Computed values

- Sr5Ga2 [C2/c], (001) surface, 8.1 Å film: DFT (r2SCAN) DOS within ~0.2 eV of EF 1.086 states/eV per atom
- lacunar spinel V₄GeSe₈ [F4̄3m, cubic], (001) surface, 10.0 Å thick layer: BLYP DOS within ~0.2 eV of EF 0.336 states/eV per atom, spin polarization around the Fermi energy -39.57 %, maximum site-projected spin moment 1.288 Bohr magnetons
- Co₂NiAg [I4/mmm, tetragonal], (100) surface, 7.1 Å thick layer: hybrid DFT (HSE06) DOS within ~0.2 eV of EF 0.168 states/eV per atom, spin polarization around the Fermi energy 41.47 %, maximum site-projected spin moment 2.239 Bohr magnetons
- Nb3B4 [Immm], (100) surface, 7.8 Å film: r²SCAN+SOC DOS within ~0.2 eV of EF 0.272 states/eV per atom
- CrZn₄ [I4/m, tetragonal], (110) surface, 12.6 Å thick layer: vdW-DF DOS within ~0.2 eV of EF 0.368 states/eV per atom, spin polarization around the Fermi energy -16.53 %, maximum site-projected spin moment 3.578 Bohr magnetons
- La3Au2Si4 [C2/m], (001) surface, 8.3 Å film: v2-sregTM DOS within ~0.2 eV of EF 0.668 states/eV per atom
- TiTaMoAl [P4mm]: r²SCAN+SOC DOS within ~0.2 eV of EF 0.494 states/eV per atom, mean Fermi velocity ⟨vF⟩ 3.091 10⁵ m/s
- MAX-phase V₂GaC, (112̄0) surface, 7.3 Å thick layer: DFT-PBEsol DOS within ~0.2 eV of EF 0.719 states/eV per atom
- Mo₂BC [Cmcm, orthorhombic], (001) surface, 9.1 Å thick layer: BEEF-vdW DOS within ~0.2 eV of EF 0.534 states/eV per atom
- Co4PtNi [P6/mmm], (11-20) surface, 4.0 Å film: DFT (r2SCAN) DOS within ~0.2 eV of EF 0.784 states/eV per atom, spin polarization around the Fermi energy -62.49 %, maximum site-projected spin moment 2.150 Bohr magnetons
- ZrNiCuAl [F4̄3m, cubic], (110) surface, 6.5 Å thick layer: DFT-PBEsol DOS within ~0.2 eV of EF 0.727 states/eV per atom
- Ba2Sr2Zn, (001) film, about 13 Å thick (on the ordered crystal's own axes), with Ca for the outermost Sr: DFT (r2SCAN) DOS within ~0.2 eV of EF 1.344 states/eV per atom
- Ti₈Si [I4/mmm, tetragonal]: DFT-PBEsol DOS within ~0.2 eV of EF 1.189 states/eV per atom, VRH shear modulus G 48.30 GPa, Hill-averaged Young's modulus 128.6 GPa, elastic modulus C11 189.4 GPa, elastic modulus C12 87.90 GPa, elastic modulus C13 105.4 GPa
- In₅P₃As₂ [R3̄m, rhombohedral], (112̄0) surface, 5.8 Å thick layer: DFT (r2SCAN) DOS within ~0.2 eV of EF 0.483 states/eV per atom
- TaFeRhZn [F4̄3m, cubic], (110) surface, 10.6 Å thick layer: rMS-RPBEl DOS within ~0.2 eV of EF 0.525 states/eV per atom, spin polarization around the Fermi energy -6.11 %, maximum site-projected spin moment 2.361 Bohr magnetons
- WMoSi₂ [P4mm, tetragonal], (110) surface, 6.7 Å thick layer: hybrid DFT (HSE06) (remark: doubtful) DOS within ~0.2 eV of EF 0.420 states/eV per atom
- VW2CN2 [P-6m2], (11-20) surface, 8.5 Å film: hybrid DFT (HSE06) DOS within ~0.2 eV of EF 0.338 states/eV per atom
- CaMg₅La₄ [P4/mmm, tetragonal], (110) surface, 11.1 Å thick layer: hybrid DFT (HSE06) (remark: doubtful) DOS within ~0.2 eV of EF 0.724 states/eV per atom
- WSi₂C₃ [Imm2, orthorhombic], (100) surface, 7.6 Å thick layer: DFT-PBEsol DOS within ~0.2 eV of EF 0.286 states/eV per atom
- La₂Pd₆B [R3̄m, rhombohedral]: optPBE-vdW DOS within ~0.2 eV of EF 0.306 states/eV per atom
- Ca₃Pd₂Au [P4/mmm, tetragonal], (110) surface, 4.9 Å thick layer: DFT (r2SCAN) DOS within ~0.2 eV of EF 0.409 states/eV per atom
- Hf2NiC [Cmcm], (110) surface, 9.8 Å film: DFT (r2SCAN) DOS within ~0.2 eV of EF 0.594 states/eV per atom
- Fe₄Rh₅Zn [P4/mmm, tetragonal], (110) surface, 8.4 Å thick layer: DFT-PBEsol DOS within ~0.2 eV of EF 0.738 states/eV per atom, spin polarization around the Fermi energy -32.24 %, maximum site-projected spin moment 3.231 Bohr magnetons
- MgScPt [P6̄2m, hexagonal], (101̄0) surface, 18.4 Å thick layer: N12 DOS within ~0.2 eV of EF 0.801 states/eV per atom
- TiAuAl [I4mm, tetragonal], (110) surface, 10.4 Å thick layer: AM05 DOS within ~0.2 eV of EF 0.790 states/eV per atom
- Ti₃IrRh₂ [P4/mmm, tetragonal], (101) surface, 8.4 Å thick layer: r²SCAN+D3(BJ) DOS within ~0.2 eV of EF 0.602 states/eV per atom
- ScNiGa₂ [Cmcm, orthorhombic]: DFT (r2SCAN) DOS within ~0.2 eV of EF 0.362 states/eV per atom
- LaCoPdP₂, thin (110)-oriented layer, thickness ≈ 8 Å, indexed as {100} in the underlying tetragonal cell, Ru substituted for the outermost Co: DFT-PBEsol DOS within ~0.2 eV of EF 0.687 states/eV per atom
- MgSc₃Fe₂ [P4/mmm, tetragonal], (110) surface, 6.6 Å thick layer: hybrid DFT (HSE06) DOS within ~0.2 eV of EF 0.369 states/eV per atom, spin polarization around the Fermi energy 33.40 %, maximum site-projected spin moment 2.796 Bohr magnetons
- CaCoMnGe₂ [I4̄m2, tetragonal], (100) surface, 7.9 Å thick layer: DFT (LDA) DOS within ~0.2 eV of EF 0.707 states/eV per atom, spin polarization around the Fermi energy -18.88 %, maximum site-projected spin moment 2.850 Bohr magnetons
- Zr₂TiVN₄ [R3m, rhombohedral], (112̄0) surface, 4.6 Å thick layer: optPBE-vdW DOS within ~0.2 eV of EF 0.633 states/eV per atom
- Sc₂IrAg [Fm3̄m, cubic], (110) surface, 4.6 Å thick layer: HSE12s+SOC DOS within ~0.2 eV of EF 0.627 states/eV per atom